[PBE+D3(BJ)] Al2PbGeI2 (P3m1), sheet, 2 layers (remark: doubtful): cleaving energy = 0.4 J/m2
[MACE-MPA-0 (machine-learned potential)] Sn2S2SeTe (No. 156), Sb-on-Te substitution, 1 in 4 (remark: doubtful: it includes the strain energy of another functional's geometry): substitution energy = 0.3 eV
[DFT (r2SCAN)] Sb2MnFeO6 (R3) (remark: not the ground state; doubtful): average DOS within approximately ±0.4 eV of the Fermi level = 0.398 states/eV per atom, spin polarisation near the Fermi level = -43.10 %
[DFT (PBE)] HfSnS4 (No. 74): E_f = -0.9 eV atom⁻¹
[DFT (PBEsol)] Ga3P2As (Imm2), (010) surface, 11.7 Å film: ionization potential (IP) = 5.1 eV
[PBE0@PBE] cubic GaN, (110)-oriented surface, 6.4 Å film: ionization potential (IP) = 7.1 eV [experiment: GaN (P63mc): ionisation energy = 7.5 eV (p-type; sum of electron affinity and band gap)]
[DFT (PBE)] LiBeIrCu (No. 216), (110)-oriented surface, 7.8 Å film: average DOS within approximately ±0.2 eV of the Fermi level = 0.282 states/eV per atom
[GFN1-xTB (tight binding)] MoW3Se12 (No. 75): atomic volume = 26 Å3/atom
[hybrid DFT (HSE06)] Al5In3N4P4 (Cm) (remark: doubtful: it includes the strain energy of another functional's geometry): energy relative to the composition-weighted average of In2NP and Al2NP in their Pmc21 forms = 85.31 meV/atom
[DFT (PBEsol)] oP10-CrB4, (010)-oriented surface, 8.2 Å film: work function Φ = 5.9 eV
[PBE+D3] In2Ga2SbP3 (No. 35): atomic volume = 26 Å3/atom
[PBEsol+D3(BJ)] BiSbTe3 (No. 11), nanosheet, 1 layer: E_vac − E_CBM = 4.1 eV
[DFT (PBEsol)] CsCl-type FeRh, (110)-oriented surface, 6.3 Å film (remark: doubtful): average DOS within approximately ±0.2 eV of the Fermi level = 0.829 states/eV per atom
[DFT-LDA] BaFe2S4 (I4/m), (100) surface, 7.3 Å film (remark: doubtful): E_surf = 0.4 J/m2
[DFT (r2SCAN)] RbBSe3 (No. 14), (001)-oriented surface, 5.9 Å film: E_surf = 0.2 J/m2
[HSE03] In2Al3GaAs6 (C2): calculated electronic band gap = 1.5 eV